{"compound": "aqueous cleavage of the Si-O bond of SiF3-OAs(OH)2 (a cluster model of arsenic-doped oxide) by F⁻", "system": "plus 3 explicit H2O, etchant conc. 1 M, proceeding associatively", "method": "ωB97M-V/SMD//B3LYP-D4", "remark": "this method missed its lab check", "G(reactant complex) − G(separated reactants) at 25 °C [kJ/mol]": 20.4, "first transition-state free energy referenced to the reactants at infinite separation (silicon–fluorine bond formation, 25 °C) [kJ/mol]": 22.2, "free-energy difference at 25 °C (first intermediate, an adduct, minus separated reactants) [kJ/mol]": -29.5, "G_rel(TS2) at 25 °C (Si–O bond making, isolated reactants = 0) [kJ/mol]": -5.7, "relative free energy at 25 °C of the adduct formed as the second intermediate, with the sum of the isolated reactants set to zero [kJ/mol]": -21.8, "Gibbs free energy of TS3 (3 H transfers) relative to the separated reactants at 25 °C [kJ/mol]": 10.5}
{"compound": "reaction Hhfac* → hfac* + H* on Rh(111)", "system": "Hhfac: hexafluoroacetylacetone (enol), hfac: hexafluoroacetylacetonate", "method": "r²SCAN+rVV10//rev-vdW-DF2", "remark": "not checked against measurements; the slab's lower magnetic state isn't used", "energy of reaction with all species adsorbed separately [eV]": -0.14}
{"compound": "CH3CHCHC(ads) on HfSi(210) (Si-term., b < c < a)", "method": "RPBE//rev-vdW-DF2", "remark": "the same calculation in rev-vdW-DF2 missed its lab check", "reaction energy of formation from gaseous CH4 and gaseous H2 [eV]": 4.59}
{"compound": "homonuclear pair of neutral magnesium atoms in isolation", "system": "lowest-energy state found, classical scattering from the repulsive branch, as a function of c.m. collision energy", "method": "scalar-relativistic MP2", "remark": "not checked against measurements", "transport cross-section σtr at E = 100 eV [Å²]": 2.39, "transport cross-section σtr at E = 300 eV [Å²]": 1.33, "transport cross-section σtr at E = 1000 eV [Å²]": 0.534, "transport cross-section σtr at E = 3000 eV [Å²]": 0.212}
{"compound": "(-111) facet of monoclinic HfO2 hydroxylated to 2.3 terminal and 2.3 bridging OH sites per nm²", "system": "band of the O-H stretch of hydrogen-bonded OH bonded to two Hf (the higher in wavenumber of 2 such; one mode per cell) at the reacting site after the step O-H* + MoO2Cl2 → O-MoO2Cl* + HCl, A_cell = 1.3 nm²", "method": "rev-vdW-DF2", "remark": "the product may have lower forms", "average bond length for the stretching mode [Å]": 0.981}
{"compound": "ordered Hf0.5Zr0.5O2", "space_group": "Pc", "system": "Pt on the Hf site, net spin moment: 0 μB for charge -2, 1 μB for charge -3, metastable defect configuration for charge -2", "method": "DFT-r2SCAN", "remark": "it has rearranged away from the named sites; one charge is never the lowest (negative U); the host also self-traps holes; such energies were too low in their lab check", "classical (Franck-Condon) emission energy for radiative hole capture at charge -3 [eV]": 1.62}
{"compound": "single Mn atom on free-standing monolayer 1H-MoSe2 with one Se of the top layer substituted by O", "system": "TS for passing through the sheet", "method": "r²SCAN+rVV10", "z (mid-plane of the sheet = 0) [Å]": -0.28, "Bader charge on the Mn atom [e]": 0.74, "m_Hirshfeld(Mn) [Bohr magnetons]": 2.16, "net spin magnetization [Bohr magnetons]": 1, "shortest manganese–oxygen distance [Å]": 2.16, "shortest manganese–selenium distance [Å]": 2.34}
{"compound": "Ru substituted at the W position in non-crystalline WN", "system": "site average", "method": "DFT-r2SCAN", "remark": "a learned potential made the glass", "Bader charge on the Ru atom [e]": 0.54, "Ru Bader volume [Å³]": 14.3, "m_Ru [Bohr magnetons]": 0.0, "d_min(Ru–X), X = any neighbouring atom [Å]": 2.03}
{"compound": "α-cristobalite SiO2(101) with 4.9 single silanols per nm²", "system": "N atom (in C4H12NSi; bonded to H, C and Si; accepting an H bond from O, donating an H bond to O) of the adsorbed product of the step O-H* + SiH2(NHtBu)2 → O-SiH2(NHtBu)* + tBuNH2, coverage 0.61 per nm²", "method": "PBEsol ΔSCF on r²SCAN+rVV10 geometries", "remark": "its lab check passed, but had no case like this; the product may have lower forms", "EB(N 1s) (adsorbate-free surface E_vac = 0, calibrated to one experimental line) [eV]": 404.14}
{"compound": "amorphous In-Ga-Zn oxide (In:Ga:Zn = 1:3:6)", "system": "O atom (bonded to 1 Ga and 2 Zn; 3.23 Å from the defect) at an O vacancy holding one H (charge +1; as H on metal; the missing O was bonded to 2 Ga and 2 Zn; nearest metals Ga at 1.9 Å, Zn at 2.1 Å, Zn at 2.5 Å, Ga at 3.0 Å and Zn at 3.1 Å)", "method": "DFT-r2SCAN", "remark": "not checked against measurements; a learned potential made the glass; without the cell's charged background, about 0.2 eV higher per unit of positive charge; with the core hole its sign may differ", "initial-state ΔBE(O 1s) vs. the O mean in the defect-free film [eV]": -0.17, "initial-state ΔBE(O 1s) vs. the same atom without the defect [eV]": 0.08}
{"compound": "tetragonal (P42/nmc) Hf0.5Zr0.5O2 with Ga on 12.5% of the cation sites and Ta on 12.5% of the cation sites", "system": "stress-free, one quasi-random Hf12Zr12Ga4Ta4O64 cell", "method": "DFT-HSE06", "remark": "the same calculation in r2SCAN+rVV10 missed its lab check; the tetragonal cell is distorted, and is tetragonal only on average; the cell is held, and may deform if free; linear only in small fields", "tr(ε^S)/3 (static, relative)": 42.4, "lowest principal clamped static permittivity ε^S": 18.0, "second-largest principal static permittivity at constant strain": 48.0, "highest principal static k value at fixed strain": 61.3}
{"compound": "bare (111) face of copper", "system": "reaction Hf(OtBu)4 → C16H35HfO4* + H* (by C-H scission; Hf(OtBu)4 = tetrakis(tert-butoxo)hafnium) at a full inhibitor layer of butylphosphonic acid (bound by BuPO3H2 → PC4H10O3* + ½ H2; 5.4 per nm²), less one molecule per cell,, lateral cell area 1.48 nm², under 10 Pa of gas", "method": "transition-state theory on optB88-vdW//r²SCAN+rVV10", "remark": "not checked against measurements; a surface atom is drawn up, over an unknown barrier; from a constrained structure, not a true saddle; the final products' energy is unknown; the inhibitors move aside, over an unknown barrier; the reference layer relaxed to a lower form; with estimated vibrations", "log₁₀ of the net reaction rate per surface site (s⁻¹) at 150 °C, side reactions ignored": -28.8, "log₁₀ of the net reaction rate per surface site (s⁻¹) at 250 °C, side reactions ignored": -24.3, "log₁₀ of the net reaction rate per surface site (s⁻¹) at 350 °C, side reactions ignored": -21.3}
{"compound": "gas-phase reaction SnH2(OH2) → SnH2 + H2O", "method": "a collision-limit estimate on ωB97M(2)//PBE0-D3(BJ)", "remark": "not checked against measurements", "log10 of the upper limit to the high-pressure-limit rate constant (s⁻¹) at 200 °C": 10.6, "log10 of the upper limit to the high-pressure-limit rate constant (s⁻¹) at 300 °C": 11.5, "log10 of the upper limit to the high-pressure-limit rate constant (s⁻¹) at 400 °C": 12.1}
{"compound": "Si(CH3)4 + BH3 → SiH(CH3)3 + BH2CH3 (gas-phase ligand exchange)", "method": "ωB97M-V//ωB97X-D3(BJ)", "remark": "not checked against measurements", "ΔH of reaction at 298 K [kJ/mol]": -9.2, "molar Gibbs energy change on reaction at 100 °C and a pressure of 1 bar [kJ/mol]": -22.5, "molar Gibbs energy change on reaction at 200 °C and a pressure of 1 bar [kJ/mol]": -25.9, "molar Gibbs energy change on reaction at 300 °C and a pressure of 1 bar [kJ/mol]": -29.2, "molar Gibbs energy change on reaction at 400 °C and a pressure of 1 bar [kJ/mol]": -32.5}
{"compound": "gas-phase reaction ZrCp(OMe)3 → ZrCp(OMe)2 + OMe", "method": "a collision-limit estimate on ωB97M-V//PBE0-D3(BJ)", "remark": "not checked against measurements", "log10 of the upper limit to the high-pressure-limit rate constant (s⁻¹) at 200 °C": -29.0, "log10 of the upper limit to the high-pressure-limit rate constant (s⁻¹) at 300 °C": -20.5, "log10 of the upper limit to the high-pressure-limit rate constant (s⁻¹) at 400 °C": -14.5}
{"compound": "gaseous SiH3(NHMe)", "system": "name: (methylamino)silane", "method": "ωB97M-V//ωB97X-D3(BJ)", "nitrogen 2p content of the orbital vacated by vertical electron removal [%]": 72, "hydrogen 1s content of the orbital vacated by vertical electron removal [%]": 22, "rms radius of the orbital vacated by ionization without geometry relaxation [Å]": 1.6}
{"compound": "gas-phase dissociation GeH3(NHtBu)⁺ → GeH2(NHtBu) + H⁺", "method": "ωB97M-V//ωB97X-D3(BJ)", "remark": "not checked against measurements", "E_diss at 0 K [eV]": 8.84}
{"compound": "amorphous In-Ga-Zn-O (In:Ga:Zn = 5:1:6)", "system": "O atom (bonded to 1 In, 1 Ga and 1 Zn at 1.84 to 2.05 Å), pristine structure from quench run 3", "method": "DFT-r2SCAN", "remark": "such values missed their lab check; a learned potential made the glass", "C_Q(¹⁷O) [MHz]": 4.67, "electric field gradient asymmetry parameter": 0.48}
{"compound": "a-Al2O3 with an OH site density of 7.2 sites/nm²", "system": "reaction benzotriazole → C6H4N3* + H* (by N-H scission), slab cell with a surface area of 1.11 nm²", "method": "r²SCAN+rVV10", "remark": "one patch of a glass that a learned potential made; other bonds change too; the slab has a lower form", "transition-state Bader charge of the reacting Al atom [e]": 2.60, "transition-state Bader charge of the reacting O atom [e]": -1.34, "transition-state Bader charge of the reacting H atom [e]": 0.59}
{"compound": "the reaction Mo(CH2CHCHCH2)3(g) + 12 NH3(g) → Mo(s) + 12 HCN(g) + 21 H2(g)", "method": "rev-vdW-DF2", "remark": "this method missed its lab check, putting depositions too far uphill", "reaction energy from total electronic energies [eV]": 24.61, "ΔG at 200 °C with each gas at 1 bar [eV]": 6.98, "ΔG at 300 °C with each gas at 1 bar [eV]": 4.29, "ΔG at 400 °C with each gas at 1 bar [eV]": 1.56}
{"compound": "first intermediate in the aqueous cleavage of the Si-N bond of Si(OSiH3)(NH2)2-NHSiH3 (a cluster model of silicon oxynitride) by HF", "system": "3 further explicit waters, etchant at 1 mol/L, associative path; at this point: adduct", "method": "B3LYP-D4/C-PCM", "length of the Si–N bond to the leaving group [Å]": 1.730, "length of the new Si-F bond [Å]": 1.732, "angle between the newly bound group and the leaving group at the reaction center [°]": 91}
{"compound": "free pair of neutral titanium and tin atoms", "system": "projectile: Ti, target: Sn at rest, energy: lab frame, scattering: classical, potential: repulsive part, state: lowest found", "method": "scalar-relativistic r²SCAN", "remark": "not checked against measurements", "nuclear stopping cross section at 140 eV [eV Å²]": 263, "nuclear stopping cross section at 421 eV [eV Å²]": 475, "nuclear stopping cross section at 1403 eV [eV Å²]": 822, "nuclear stopping cross section at 4210 eV [eV Å²]": 1270}
{"compound": "amorphous Ga2O3", "system": "O atom (neighbours Ga at 1.85 Å (which has 4 O), Ga at 1.94 Å (4 O), Ga at 1.99 Å (5 O)), quenched, defect-free, sample ID 3, 1 eV broadening applied, energy calibrant: measured ZnO peak", "method": "r²SCAN with half a core hole", "remark": "not checked against measurements; a learned potential made the glass", "peak absorption cross section at the oxygen K edge (1st peak out of 3) [Mb]": 1.36, "O K-edge absorption cross section at the 2nd of 3 peaks [Mb]": 1.07, "O K-edge XANES peak cross-section (peak 3 of 3) [Mb]": 0.86}
{"compound": "the reaction cyclo[CH(SiH3)CHCHCHCH]* → (Cp)* + SiH3* on Ni-terminated δ-Ni2Si(100) (axes b < a < c)", "method": "harmonic transition-state theory on r²SCAN+rVV10//rev-vdW-DF2", "remark": "the same calculation in rev-vdW-DF2 missed its lab check on barriers; it probably has a faster way to split", "log10 of the forward rate constant in s⁻¹ at 200 °C": 0.8, "log10 of the forward rate constant in s⁻¹ at 300 °C": 3.2, "log10 of the forward rate constant in s⁻¹ at 400 °C": 4.9, "log10 kb (s⁻¹ per site, unit coverages) at 300 °C": -1.4, "log10 of the probability of reaction per surface impingement from the gas at 300 °C": 0.0}
{"compound": "InGaZnO4 (amorphous, 6.9 surface OH per nm²)", "system": "Ta atom (in Cl3HOTa; bonded to O and 3 Cl, and to 2 O of the surface) of the adsorbed product of the step O-TaCl4* + H2O → O-TaCl3(OH)* + HCl (earlier: TaCl5 binds at O-H and loses Cl as HCl), adsorbate coverage of 0.86 per nm²", "method": "r²SCAN ΔSCF on r²SCAN+rVV10 geometries", "remark": "not checked against measurements; one small patch, and a learned potential made the glass; the surface is metastable, as it has a lower form; the product may have lower forms; less sure, as electrons probably drifted into a level that the hole pulls down; less sure for a transition metal in a compound", "Ta 4f7/2 core-level shift with respect to Ta bound to 5 Cl atoms in gaseous TaCl5 [eV]": -2.07, "electronic relaxation part of the tantalum 4f7/2 XPS shift, referenced to Ta attached to 5 Cl in TaCl5 vapour [eV]": -0.84}
{"compound": "initially clean Ru(0001) after adsorption of 4.0 Cl atoms per nm²", "system": "A = 0.76 nm² per surface cell", "method": "r²SCAN+rVV10", "remark": "from a provisional projection", "baseline mean ICOHP per surviving Ru–Ru back bond, prior to modification, surface Ru that goes on to bond 1 added Cl [eV]": -1.57, "final-state average ICOHP of the unbroken back bonds to Ru of surface Ru atoms having 1 added Cl neighbours [eV]": -1.50}
{"compound": "In-Zn-O in the amorphous phase (In:Zn at. ratio 1:3)", "system": "O atom (neighbours Zn at 2.03 Å (which has 4 O), In at 2.11 Å (5 O), Zn at 2.12 Å (4 O), Zn at 2.18 Å (5 O); 2.48 Å from the defect) at interstitial H (charge 0; as H on metal; nearest metals Zn at 1.9 Å, Zn at 2.2 Å, Zn at 2.7 Å, Zn at 2.7 Å and Zn at 2.9 Å)", "method": "LAK on r²SCAN geometries", "remark": "a learned potential made the glass; this form is never the stable one in HSE06", "¹⁷O isotropic hfcc [MHz]": -27.1, "¹⁷O hyperfine principal value (smallest in magnitude) [MHz]": -15.2, "principal ¹⁷O HFCC (middle in magnitude) [MHz]": -15.6, "¹⁷O hyperfine coupling Azz (largest-magnitude principal value) [MHz]": -50.4}
{"compound": "H3PO4-aided reaction of Si(NH2)2(OH)-NHSiH3 (SiN cluster model) with liquid water to break the Si-N bond", "system": "plus 3 explicit H2O, etchant conc. 1 M, proceeding associatively", "method": "r²SCAN-D4/SMD//B3LYP-D4", "remark": "this method missed its lab check", "G(reactant complex) − G(separated reactants) at 25 °C [kJ/mol]": -19.2, "free-energy difference at 25 °C (first intermediate, an adduct, minus separated reactants) [kJ/mol]": -49.7, "ΔG‡ of TS2 (2 H transfers) measured from the separated reactants at 25 °C [kJ/mol]": -41.0, "relative free energy at 25 °C of the adduct formed as the second intermediate, with the sum of the isolated reactants set to zero [kJ/mol]": -66.1, "TS3 free energy referenced to the free reactants (Si-O bond making, 25 °C) [kJ/mol]": -28.7, "Gibbs free energy change for forming the third intermediate (adduct) from the isolated reactants at 25 °C [kJ/mol]": -42.8}
{"compound": "interstitial Ni inside the layer in free-standing monolayer GaSe", "method": "DFT-HSE06", "remark": "a hybrid suits the metal reservoir poorly; not checked against measurements", "zero-charge defect formation energy, bulk fcc nickel reservoir [eV]": 0.75}
{"compound": "gas-phase dissociative electron attachment e⁻ + TeH(vinyl) → Te(vinyl)⁻ + H", "method": "CCSD(T)//ωB97X-D3(BJ)", "remark": "not checked against measurements", "thermochemical threshold at 0 K [eV]": 0.71}
{"compound": "N2 on clean W(110)", "system": "associative (non-dissociative) adsorption at 0.88 nm⁻²", "method": "r²SCAN+rVV10", "remark": "this method missed its lab check", "E_slab+ads − E_slab − E_ads,free [eV]": -1.98}
{"compound": "the gas-phase dissociation Ru(Me-amd) → Ru + Me-amd", "system": "Me-amd: N,N'-dimethylacetamidinato", "method": "B2GP-PLYP-D3(BJ)//ωB97X-D3(BJ)", "remark": "not checked against measurements; a ground state's spin is unsure; an atom's spin-orbit lowering may be too small", "bond cleavage energy at 0 K [eV]": 2.97}